Calculated properties

- HgZn₄S₂Te₃ (Cm), -2.25% biaxial strain in the (001) plane, other dimensions held: PBEsol computed direct gap E_g,dir 0.636 eV
- C₄MnNO₅ (C2/c): rVV10 a-axis lattice constant 11.46 Å, lattice constant b 6.544 Å, cell parameter along the c axis 9.234 Å, crystallographic density D_x 1.978 g/cm³, mean nearest-neighbour (NN) spacing 1.207 Å, interaxial angle β in the conventional cell 107.2 deg
- TiPdAl (P63/mmc): PBEsol a-axis lattice constant 4.441 Å, cell parameter along the c axis 5.243 Å, crystallographic density D_x 6.722 g/cm³, mean nearest-neighbour (NN) spacing 2.583 Å
- Cd₃Hg₂ZnS₆ (P3m1): TASK conduction-band effective mass 0.20 mₑ
- Pd₃Ni₁₃ (P6̄m2), at 5 GPa: r²SCAN mean atomic volume 11.2 Å^3/atom
- Zr₂IrRu₃ (R3̄m), +1.5% biaxial strain in the (0001) plane: PBEsol mean atomic volume 16.4 Å^3/atom
- Ga₃AlBAs₅ (R3m): BEEF-vdW mean atomic volume 22.1 Å^3/atom
- La₂Au₂AlInGa₄ (Pmm2): r2SCAN+rVV10+SOC mean atomic volume 21.0 Å^3/atom